A-type lanthanum(III) oxide, (0001)-oriented surface, 12.1 Å film; PBEsol; surface energy per unit area 0.77 J m-2
trigonal LN, (11-20)-oriented surface, 5.1 Å film; PBEsol; surface energy per unit area 0.95 J m-2
rock-salt KCl (Fm-3m), (001) surface, 15.6 Å film; PBE+D3(BJ) (remark: doubtful: it includes the strain energy of another functional's geometry); surface energy per unit area 0.23 J m-2 [measured: surface energy = 0.11 J/m² (single crystal, (001) face, 298 K, in air, cleavage)]
Li2Ag5 (C2/m), (100)-oriented surface, 14.6 Å film; PBE; surface energy per unit area 0.73 J m-2
ordered PtGe0.5Si0.5 (Pmn21), (100)-oriented surface, 7.3 Å film; optB88-vdW (remark: doubtful: it includes the strain energy of another functional's geometry); surface energy per unit area 1.39 J m-2
ordered Hf0.5Ti0.5N (P4/mmm), (110)-oriented surface, 4.4 Å film; PBE (remark: doubtful: it includes the strain energy of another functional's geometry); surface energy per unit area 1.42 J m-2
tantalum(V) oxide (Cmmm), (010)-oriented surface, 13.1 Å film; revPBE (remark: doubtful: it includes the strain energy of another functional's geometry); surface energy per unit area 0.53 J m-2
CdZnSeTe (P3m1), (11-20) surface, 6.5 Å film; PBE; surface energy per unit area 0.13 J m-2
TiSnO4 (I-4m2), (100)-oriented surface, 5.8 Å film; rigid-ion Morse (force field); surface energy per unit area 1.58 J m-2
ordered Hf0.6Ti0.4N (C2/m), (100)-oriented surface, 4.5 Å film; PET-MAD-S 1.6 (machine-learned potential); surface energy per unit area 2.70 J m-2
thortveitite-type magnesium pyroarsenate (C2/m), (110)-oriented surface, 10.3 Å film; PBE (remark: doubtful: the cells may differ in a second way, such as a distortion that only some of them made, so their differences needn't come from the stated change); surface energy per unit area 0.40 J m-2
Ni3In2Sb2 (C2/m), (001)-oriented surface, 5.1 Å film; PET-OMat-S (machine-learned potential); surface energy per unit area 0.80 J m-2